crystal	space group	case	method	remark	electron affinity (EA) [eV]	experiment
γ-tellurium dioxide	-	(010) slab, 10.2 Å slab	PBE	-	2.87	-
WSSe	R3m	sheet, number of layers: 2	SCAN	doubtful	4.67	-
GaAlB₂N₄	Cm	(010) slab, 4.2 Å slab	PBEsol	-	4.01	-
magnesium metagermanate	C2/m	(100) slab, 21.3 Å slab	PBEsol	-	4.52	-
Ga₂AlPAs₂	P3m1	(11-20) slab, 4.0 Å slab	PBE	-	3.65	-
CdZnS₂	R3m	(11-20) slab, 11.8 Å slab	r²SCAN	-	3.95	-
orthorhombic tridymite (silica)	C222₁	(110) slab, 4.4 Å slab	PBE	-	2.59	SiO2 (amorphous): electron affinity = 0.9 eV (300 K, approximate)
YInTeSe	R3m	(11-20) slab, 4.2 Å slab	HSE06	-	3.01	-
chromium silicon telluride	-	Cr(Si)× in a sheet, 30-site supercell	r²SCAN	doubtful	5.10	-
germanium	Ia-3	(110) slab, film thickness: 5.0 Å, termination: H	PBE	-	3.57	-
ferroelectric lithium niobate	-	(11-20) slab, 7.7 Å slab	HSE06@PBE	-	3.57	LiNbO3 (R3c): electron affinity = 1.5 eV
scandium oxide	R-3c	(0001) slab, 9.4 Å slab	PBE	-	3.87	-
BeSiP2	-	(11-20) film, about 11 Å thick (on the ordered crystal's own axes)	optB88-vdW	-	5.25	-
carbon	Fd-3m	(111) slab, film thickness: 14.4 Å, termination: H	MS2	-	0.62	-
vacancy-ordered double perovskite cesium tellurium chloride	-	(111) slab, 6.2 Å slab	HSE06	-	3.01	-
alpha-As2Te3	C2/m	(100) surface, 7.0 Å film	PBE	-	4.25	-